Relaxed structures from a DFT study of the aqueous cleavage of the Si-O bond of Si(OSiH3)2(CH3)-OSiH3 (a cluster model of a low-k organosilicate) by water (helped by F⁻); 3 further explicit waters

They can include metastable forms and fragments. Learned potentials proposed many of the starting structures.

The reactants' complex (1 C, 1 F, 20 H, 7 O and 4 Si atoms, charge -1, singlet), relaxed in B3LYP-D4 in a continuum of water:
33
pbc="F F F"
C 0.119 -3.255 0.963
Si 0.042 -1.492 0.452
O 1.413 -0.682 0.838
Si 2.415 -0.378 2.123
O -1.198 -0.698 1.172
Si -2.835 -0.799 1.412
O -0.166 -1.332 -1.165
Si 0.494 -1.817 -2.606
O -0.335 2.103 1.723
F -0.166 2.835 -0.809
O 1.954 1.334 -1.294
O -1.9 1.039 -1.675
O -0.25 5.335 -1.542
H 0.282 -3.337 2.049
H 0.946 -3.771 0.448
H -0.821 -3.773 0.713
H 3.371 -1.501 2.268
H 1.615 -0.243 3.362
H 3.145 0.875 1.837
H -3.337 0.567 1.671
H -3.099 -1.668 2.582
H -3.484 -1.372 0.21
H 0.133 -0.812 -3.628
H 1.966 -1.919 -2.475
H -0.066 -3.138 -2.974
H -0.268 2.409 0.783
H -0.598 1.171 1.644
H 1.169 1.916 -1.133
H 1.852 0.623 -0.639
H -1.422 0.207 -1.525
H -1.268 1.735 -1.361
H -0.199 4.377 -1.276
H 0.494 5.464 -2.147

The products' complex (1 C, 1 F, 20 H, 7 O and 4 Si atoms, charge -1, singlet), relaxed in B3LYP-D4 in a continuum of water:
33
pbc="F F F"
C -2.735 2.578 0.627
Si -1.405 1.325 0.398
O -0.058 2.045 -0.203
Si 1.532 2.398 -0.001
O -1.843 0.181 -0.694
Si -2.872 -0.329 -1.863
O 1.553 -0.942 -0.467
Si 1.011 -1.16 -2.008
O -1.076 0.599 1.824
F 0.262 -1.575 1.624
O 2.589 -1.472 2.982
O 4.043 -0.749 0.629
O -1.486 -3.31 0.646
H -3.667 2.103 0.973
H -2.945 3.097 -0.322
H -2.435 3.333 1.371
H 1.669 3.868 0.157
H 2.075 1.735 1.207
H 2.295 1.978 -1.199
H -4.182 0.356 -1.725
H -3.063 -1.792 -1.726
H -2.307 -0.033 -3.202
H -0.138 -2.099 -2.037
H 0.609 0.124 -2.629
H 2.129 -1.729 -2.803
H -0.553 -0.255 1.8
H 1.004 -1.201 0.335
H 3.186 -1.209 2.251
H 1.708 -1.532 2.545
H 4.299 0.185 0.65
H 3.182 -0.766 0.146
H -1.55 -3.088 -0.294
H -0.831 -2.664 1.009

An intermediate (1 C, 1 F, 20 H, 7 O and 4 Si atoms, charge -1, singlet), relaxed in B3LYP-D4 in a continuum of water:
33
pbc="F F F"
C -2.326 1.185 0.15
Si -0.854 0.044 0.229
O 0.677 0.678 0.053
Si 1.878 0.991 1.13
O -0.75 -0.072 1.961
Si -1.417 0.415 3.359
O -1.018 -1.603 0.021
Si -1.007 -2.831 1.117
O 2.343 -2.578 -0.785
F 1.142 -1.268 -2.69
O 2.374 0.987 -3.04
O 0.057 2.419 -2.757
O -0.864 0.018 -1.824
H -3.203 0.667 0.575
H -2.139 2.068 0.783
H -2.591 1.531 -0.858
H 2.346 -0.248 1.8
H 3.006 1.561 0.351
H 1.467 1.977 2.159
H -2.852 0.031 3.449
H -1.333 1.891 3.525
H -0.691 -0.224 4.487
H -1.194 -4.085 0.346
H 0.282 -2.915 1.846
H -2.115 -2.715 2.097
H 1.862 -2.055 -1.483
H 2.096 -2.168 0.055
H 2.939 1.13 -2.266
H 1.955 0.09 -2.896
H 0.942 1.997 -2.907
H -0.24 2.705 -3.634
H -0.671 0.921 -2.184
H -0.1 -0.547 -2.17

An intermediate (1 C, 1 F, 20 H, 7 O and 4 Si atoms, charge -1, singlet), relaxed in B3LYP-D4 in a continuum of water:
33
pbc="F F F"
C -0.35 1.52 -0.71
Si -0.371 -0.15 0.129
O 0.472 0.39 1.593
Si 1.113 -0.485 2.825
O -1.767 -0.585 0.951
Si -2.636 -0.01 2.216
O -1.226 -0.901 -1.428
Si -2.791 -1.422 -1.468
O 0.826 -1.324 -0.104
F -0.004 -0.75 -3.449
O 2.51 0.399 -3.262
O 3.277 -0.077 -0.609
O 2.546 2.141 0.978
H -1.315 1.714 -1.202
H -0.14 2.34 -0.009
H 0.423 1.536 -1.495
H 2.551 -0.776 2.587
H 1.01 0.309 4.076
H 0.404 -1.775 3.027
H -2.834 1.457 2.096
H -1.968 -0.294 3.511
H -3.955 -0.686 2.199
H -3.022 -2.622 -0.628
H -3.758 -0.362 -1.087
H -3.068 -1.798 -2.881
H 0.635 -1.936 -0.83
H -0.565 -0.816 -2.536
H 1.615 0.007 -3.308
H 2.798 0.252 -2.332
H 3.144 0.756 -0.104
H 2.474 -0.602 -0.392
H 2.254 2.902 0.454
H 1.719 1.649 1.191
